First-principles data

We ran r²SCAN on the Mn_Ru + O_i defect complex in ruthenium metal (Ru) (space group P63/mmc) (96-site cell, d_pair = 2.81 Å, 3 host neighbors in common, CN(O–Ru) = 4) and found that its d_min(O-Ru) is 1.88 Å.